Computed values

diffusion of Zn atoms along the Σ5 (210) symmetric tilt grain boundary ([001] tilt axis) in bcc Mo
functional: RPBE
remark: the same calculation in r2SCAN missed its lab check; may depend on the cell's width
migration energy of the substitutional zinc–molybdenum vacancy complex along [1-20]: 2.51 eV
zinc interstitial or interstitialcy migration barrier in the [001] direction: 1.05 eV
zinc interstitial or interstitialcy migration barrier in the [1-20] direction: 2.04 eV

the reaction H2* → 2 H* on Si-terminated tetragonal MoSi2(112) precovered with 8.1 Cl per nm², 1.24 nm² cell
functional: harmonic transition-state theory on optB88-vdW//rev-vdW-DF2
remark: the same calculation in rev-vdW-DF2 missed its lab check on clean surfaces' barriers; the surface itself rearranges; the layer rearranges into a lower form than its reference; the layer has a lower arrangement that the search missed; counts from the reactant's rearranged layer; may include a further rebuilding of the surface; DFT didn't follow the whole path
decadic logarithm of the forward rate coefficient in s⁻¹ at 200 °C: 0.4
decadic logarithm of the forward rate coefficient in s⁻¹ at 300 °C: 2.1
decadic logarithm of the forward rate coefficient in s⁻¹ at 400 °C: 3.4

SiBCN glass (H atomic fraction 8%, model stoichiometry Si28B24N54C8H10), reaction Si-N + CH3OH → Si-OCH3 + H-N of one molecule with one Si-N bond, in the activated complex formed at one typical 1.75 Å bond, where the attacked Si has 4 N ligands and the departing N binds 3 Si at 99° and 125° to that bond
functional: r2SCAN+rVV10
remark: the glass is a bond-switching model; other bonds change too; the attacked bond doesn't fully break
imag. freq. (rest of host fixed): 498 1/cm
Si–N distance for the scissile bond (attacked to departing atom): 1.82 Å
Si–O_mol distance at the attacked Si: 2.66 Å
separation between the incoming molecule's O and the transferred H: 1.42 Å
distance between the leaving-group nitrogen and the transferring hydrogen: 1.15 Å

gas-phase CoH(PF3)4 + OH abstraction product complex before separation into Co(PF3)4 and H2O, spin multiplicity 2
functional: ωB97X-D3(BJ)
S − S(separated reactants) at 298 K and 1 bar: -93.6 J/(mol K)
cobalt–oxygen interatomic distance for the additional bond joining the reactants: 2.75 Å
Mayer bond order of the additional Co–O bond between the two reactants: 0.15
Hirshfeld group charge Q of the atoms originating from the first reactant: 0.07 e
net spin population on the first reactant fragment: 0.96